First-principles data

An O atom (bonded to 4 In; 3.78 Å from the defect) at interstitial H (charge -1; as a hydroxyl; nearest metals In at 2.5 Å, In at 2.6 Å, In at 2.7 Å, In at 2.8 Å and In at 2.9 Å) in amorphous In2O3 was studied in HSE06 on r2SCAN geometries (remark: such values missed their lab check; a learned potential made the glass; it may ionize in a larger cell; metals trap two of the electrons, and in HSE06 such forms are almost never as stable as charge +1; includes a lasting rearrangement of the glass), where its C_Q (e²qQ/h) of ¹⁷O equals 3.59 MHz.

the elementary step Al(CH₃CH(CH₂)CH₃)Cl₂* → AlCl₂* + CH₃CH(CH₂)CH₃* on Al-terminated D0_23 ZrAl₃(110) was studied in r2SCAN+rVV10//rev-vdW-DF2 (remark: the same calculation in rev-vdW-DF2 missed its lab check), where its forward barrier Ea,fwd, referenced to the adsorbed reactant equals 0.43 eV and its transition-state energy referenced to the vapor-phase reactant equals -1.76 eV.

The nitrogen-scandium pair (N_i–Sc_Ga) in GaN (gallium mononitride) (charge 0, spin 1/2, about C1 symmetry, nucleus: N with 1 N at 1.34 Å, 1 Ga at 1.84 Å and 1 Sc at 2.01 Å, part of the defect and with the most spin) was studied in PBEsol on HSE06 geometries, where its ¹⁴N Fermi contact hyperfine constant equals 14.5 MHz, its ¹⁴N anisotropic hyperfine constant b (A∥ = a + 2b) equals 27.2 MHz, its CQ(¹⁴N) equals -3.73 MHz and its atomic spin population (Voronoi partitioning) equals 0.537 electrons.

Within r2SCAN molecular dynamics, one impact of a neutral 15 eV Ar atom on initially bare W(110), after adding 14.2 O per nm² (incident along the normal, aimed at a point 0.1 Å from the highest atom, which is O, on a line that passes 0.11 Å from O 1.2 Å above the top and 1.60 Å from W at the top, slab at 0 K, depths below the host's highest atom, negative above it) (remark: one trajectory, not a mean) is found to have a slab kinetic energy at 91.1 fs of 2.72 eV, a slab kinetic energy at 105.8 fs of 3.26 eV, a slab kinetic energy at 120.4 fs of 4.12 eV, a slab kinetic energy at 162 fs of 3.90 eV and a slab kinetic energy at 327.2 fs of 4.28 eV.

Within harmonic transition-state theory on r2SCAN+rVV10//rev-vdW-DF2, the reaction Al(CH3CH(CH2)CH3)(acac)* → Al(CH3CH(CH2)CH3)* + acac* on Al/Cu-terminated η2-CuAl(001) (axes b < c < a) (acac: acetylacetonate) (remark: the same calculation in rev-vdW-DF2 missed its lab check on barriers) is found to have a lg(k_fwd/s⁻¹) at 200 °C of -5.6, a lg(k_fwd/s⁻¹) at 300 °C of -2.0, a lg(k_fwd/s⁻¹) at 400 °C of 0.5 and a log10 of the backward rate constant in site⁻¹ s⁻¹ at 300 °C and unit coverages of 8.3.

Within HSE06 on r2SCAN geometries, an O atom (bonded to 2 In and 2 Zn; 3.30 Å from the defect) at an O vacancy (charge +2; the missing O was bonded to 2 In and 2 Zn; nearest metals In at 2.4 Å, In at 2.7 Å, Zn at 2.7 Å, Zn at 2.7 Å and Zn at 2.7 Å) in amorphous In-Zn-O with In:Zn = 1:1 (remark: such values missed their lab check; a learned potential made the glass) is found to have a C_Q (e²qQ/h) of ¹⁷O of -1.77 MHz.

Within transition-state theory on rev-vdW-DF2//r2SCAN+rVV10, the etch step ClF3(g) → Cl (on 2 O) + 3 F (each on 1 Ti) (ClF3 breaking its Cl-F bond) on bare tetragonal SrTiO3(001), TiO2-ended (1.21 nm² cell) (remark: not checked against measurements; a lower path may exist) is found to have a log10 of the unimolecular rate constant in s⁻¹ at 25 °C, adsorbed state to transition state of 9.3, a log10 of the unimolecular rate constant in s⁻¹ at 250 °C, adsorbed state to transition state of 10.6 and a log10 of the unimolecular rate constant in s⁻¹ at 600 °C, adsorbed state to transition state of 11.3.

Within rev-vdW-DF2, gaseous W(C9H14Si)2 (C9H14Si has SMILES C[Si](C)(C)c1ccccc1) (from the crystal with space group P212121, 4 formula units per primitive cell, hypothetical packing copied from the Cr analogue) is found to have a dipole moment of 0.20 D and an average W–C bond length of 2.283 Å.